MS2 run on Co3Ag3Cu3InPd2 (space group P3m1) finished: N(E) within ~0.4 eV of EF = 0.548 states/eV per atom, spin polarisation of the electronic states near the Fermi level = -39.16 %, largest on-site spin moment = 1.893 μ_B
HSEsol run on InS (space group P-6m2), sheet, 3 layers finished: valence band maximum below the vacuum level = 6.49 eV